α-cristobalite SiO2(101) with 4.9 single silanols per nm², band of the rock of SiH3 bonded to O (2 modes per cell) at the reacting site after the step Hf-O-H* + SiH3(NiPr2) → Hf-O-SiH3* + HNiPr2 (earlier: HfCl4 binds at O-H and loses Cl as HCl, then H2O replaces the grafted group's Cl with OH, releasing HCl (three times)), 1.6 nm² cell by PBEsol (remark: such values missed their lab check in r2SCAN+rVV10; the product may have lower forms) -> intensity-weighted harmonic frequency ΣI_iω_i/ΣI_i 695 cm^-1
diamond cubic Si (Fd$\bar{3}$m), complex of a Ga substitutional and a C substitutional (Ga$_\text{Si}$–C$_\text{Si}$), charge -1, C3v symmetry, local vibrational mode: the 2nd highest of 2 by r2SCAN -> harmonic vibrational frequency 541 cm^-1, harmonic mode frequency ω (64-site supercell, Brillouin zone sampled at one point) 542 cm^-1, harmonic LVM frequency (defect carbon as ¹³C instead of ¹²C) 527 cm^-1
β-Si3N4 (P63/m), interstitial H next to interstitial O, charge +1, C1 symmetry, local vibrational mode: the highest of 2, mainly a stretch of O-H by r2SCAN -> harmonic vibrational frequency 3476 cm^-1, ω$_{harm}$ (defect H → D) 2531 cm^-1, harmonic wavenumber after ¹⁶O → ¹⁸O isotopic substitution of the defect's oxygen 3465 cm^-1